First-principles data

| Formula | Space group | System | measured | Functional | Calculated band gap [eV] |
|---|---|---|---|---|---|
| BaHfSb2 | R-3m, rhombohedral | - | - | r²SCAN | 0.00 |
| Co2Ni3Ag | P4/mmm, tetragonal | +1.5% biaxial strain parallel to (001) | - | LDA | 0.00 |
| RhPt2Zn | Cmmm, orthorhombic | -4.5% equibiaxial strain in (001), other strain components zero | - | PBEsol | 0.00 |
| CsAgC2 | P4/mmm, tetragonal | - | - | GW (G0W0 from HSE06) | 4.58 |
| Mg2CdO3 | Immm, orthorhombic | - | - | PBEsol+U | 0.30 |
| 2H-stannic sulfide | P-3m1, trigonal | - | band gap = 2.22 eV (CdI2 type, single crystal, 300 K, indirect, allowed transitions, optical absorption) | HSE06 | 2.33 |
| Ga3Al3TeSe2S3 | P31m, trigonal | +2% biaxial strain parallel to (0001) | - | DSH+SOC | 2.31 |
| MgCdTeS | Pm, monoclinic | - | - | B1WC | 2.00 |
| Ti6GeSi | P-6m2, hexagonal | - | - | OFR2 | 0.00 |
| ilmenite-type magnesium titanium trioxide | - | - | band gap = 3.7 eV (298 K) | WC | 3.63 |
| Sn6S5Se | C2/m | - | - | r²SCAN+rVV10 | 0.00 |
| Cu2CdSiS2Se2 | Fmm2, orthorhombic | pressure: 0.5 GPa | - | GW (G0W0 from r²SCAN) | 1.45 |
| K2AuAs | Cmcm | - | - | evGW0@r²SCAN | 1.78 |
| ScInAl2O6 | P-3m1, trigonal | pressure: 4 GPa | - | DD-RSH-CAM | 6.27 |
| MgOF | C2/m, monoclinic | - | - | HSE06 | 5.89 |
| Ti4PAsBi2 | P2/m | - | - | HSE06 | 0.00 |
| SrMg2SbBi | P3m1, trigonal | keeping the BaMg2SbBi lattice | - | PBEsol | 0.73 |
| La3AuS6 | P-1, triclinic | -1.2% biaxial strain parallel to (001) | - | r²SCAN | 1.04 |
| Zn7STe6 | R-3m, rhombohedral | - | - | HSE06 | 0.00 |
| NaKAuP | Ama2, orthorhombic | - | - | r²SCAN | 1.03 |
| MgTiZn6 | P4/mmm, tetragonal | - | - | PBEsol+SOC | 0.00 |
| ScTaGa | P4/nmm, tetragonal | - | - | HSE12s | 0.00 |
| NbIrPb | F-43m, cubic | - | - | r²SCAN+SOC | 0.79 |
| Mg2CdZnO4 | R3m, rhombohedral | - | - | GW (G0W0 from HSE06) | 3.73 |